Calculated properties

calcium hexafluorozirconate (P21/m)
functional: DFT-r2SCAN
ε(0): 9.4